First-principles data

rhombohedral BiMn2O6Sc [R3, No. 146] by PBEsol => calculated band gap 0.00 eV